Q: What does HSE06 give for the (11-20) surface of PtPd2Ge4 in R-3m (3.9 Å film)?
A: The average DOS within approximately ±0.2 eV of the Fermi level is 0.437 states/eV per atom.